First-principles data

* Nb2SSeTe2 in P3m1, P3m1 order with 27% unlike pairs: HSE06+D3(BJ) (remark: doubtful: it includes the strain energy of another functional's geometry) energy difference ΔE with respect to the P3m1 arrangement having 8% dissimilar-atom pairs 4.306 meV/atom